Calculated properties

## gas-phase DEA reaction GaHI + e⁻ → GaI + H⁻
ωB97M-V//ωB97X-D3(BJ) results
remark: not checked against measurements
thermochemical reaction threshold ΔE(0 K): 0.26 eV

## gas-phase dissociative electron attachment e⁻ + MoO2Cl(NMe2) → MoO2Cl⁻ + NMe2
ωB97M-V//ωB97X-D3(BJ) results
remark: not checked against measurements; a ground state's spin is unsure
thermochemical reaction threshold ΔE(0 K): 0.97 eV

## gas-phase dissociative electron attachment e⁻ + InCpMe2 → InCpMe + CH3⁻
B2GP-PLYP-D3(BJ)//ωB97X-D3(BJ) results
remark: not checked against measurements
thermochemical reaction threshold ΔE(0 K): 2.49 eV

## gas-phase dissociative electron attachment e⁻ + AlCl(OEt) → AlCl⁻ + OEt
r2SCAN-D4//ωB97X-D3(BJ) results
remark: not checked against measurements; a structure keeps a stray imaginary mode
thermochemical reaction threshold ΔE(0 K): 2.58 eV

## the gas-phase dissociative ionization e⁻ + SiF2(NHtBu) → SiF2⁺ + NHtBu + 2 e⁻
B2GP-PLYP-D3(BJ)//ωB97X-D3(BJ) results
remark: not checked against measurements
thermochemical reaction threshold ΔE(0 K): 13.03 eV

## process CoI(g) + e⁻ → Co(g) + I⁺(g) + 2e⁻
r2SCAN-D4//ωB97X-D3(BJ) results
remark: not checked against measurements; includes a large, rough spin-orbit shift
thermochemical reaction threshold ΔE(0 K): 13.18 eV

## reaction TiCl(OH)(g) + e⁻ → TiCl⁺(g) + OH(g) + 2e⁻
B2GP-PLYP-D3(BJ)//ωB97X-D3(BJ) results
remark: not checked against measurements
thermochemical reaction threshold ΔE(0 K): 12.30 eV

## F-atom loss on electron ionization of gaseous TaF3 (products: TaF2⁺ + F + 2 e⁻)
ωB97M-V//ωB97X-D3(BJ) results
remark: not checked against measurements
thermochemical reaction threshold ΔE(0 K): 14.69 eV

## gas-phase dissociative ionization e⁻ + IrMe3 → IrMe2 + CH3⁺ + 2 e⁻
ωB97M-V//ωB97X-D3(BJ) results
remark: not checked against measurements
thermochemical reaction threshold ΔE(0 K): 12.33 eV

## dissociative electron attachment to gas-phase Bi(NH2)3 producing Bi(NH2)2⁻ and NH2
B2GP-PLYP-D3(BJ)//ωB97X-D3(BJ) results
remark: not checked against measurements
thermochemical reaction threshold ΔE(0 K): 1.38 eV

## the gas-phase dissociative electron attachment e⁻ + SiMe3(dmp) → SiMe3⁻ + dmp, dmp: 3-dimethylaminopropyl
PBE0-D3(BJ)//ωB97X-D3(BJ) results
remark: not checked against measurements
thermochemical reaction threshold ΔE(0 K): 2.92 eV

## reaction B(NH2)2(g) + e⁻ → B(NH2)⁺(g) + NH2(g) + 2e⁻
B2GP-PLYP-D3(BJ)//ωB97X-D3(BJ) results
remark: not checked against measurements
thermochemical reaction threshold ΔE(0 K): 12.82 eV

## gas-phase dissociative ionization e⁻ + ZnMe(OiPr) → ZnMe + OiPr⁺ (rearranged) + 2 e⁻
B2GP-PLYP-D3(BJ)//ωB97X-D3(BJ) results
remark: not checked against measurements
thermochemical reaction threshold ΔE(0 K): 9.45 eV

## gas-phase dissociative ionization e⁻ + Nb(NtBu)(NEt2)2 → Nb(NtBu)(NEt2) + NEt2⁺ (rearranged) + 2 e⁻
B2GP-PLYP-D3(BJ)//ωB97X-D3(BJ) results
remark: not checked against measurements; a ground state's spin is unsure
thermochemical reaction threshold ΔE(0 K): 9.15 eV

## gas-phase electron-impact dissociative ionization COS + e⁻ → O⁺ + CS + 2e⁻
B2GP-PLYP-D3(BJ)//ωB97X-D3(BJ) results
remark: not checked against measurements
thermochemical reaction threshold ΔE(0 K): 20.64 eV

## the gas-phase ion-pair formation e⁻ + SiMe3Et → SiMe2Et⁺ + CH3⁻ + e⁻
ωB97M-V//ωB97X-D3(BJ) results
remark: not checked against measurements
thermochemical reaction threshold ΔE(0 K): 9.94 eV